DFT results

Task: estimate the PBEsol result for the band of the symmetric N-C stretch of CH3 bonded to N (4 modes per cell) at the reacting site after the step Ti(NMe2)4 → Ti(NMe2)3* + NMe2* on bare (111)-oriented Ir (1.0 nm² cell) (remark: such values missed their lab check in r2SCAN+rVV10; the product may have lower forms).
Answer: ω_harm (intensity-weighted mean) 949 cm^-1